Calculated properties

compound & case & method & remark & isotropic part of the C-13 hyperfine tensor on the atom with the most spin, charge state 0 [MHz] \\
\hline
H interstitial near SiO2 on polar-face 4H-SiC & 2.4 Å into the 4H-SiC from interface 2, the C face, (000-1), of 4H-SiC against SiO2, bonded to 1 C + 1 Si at charge +1, bonded to 1 C at charge -1 & hybrid DFT (HSE06) & one site in one model; this method missed its lab check & 66.2 \\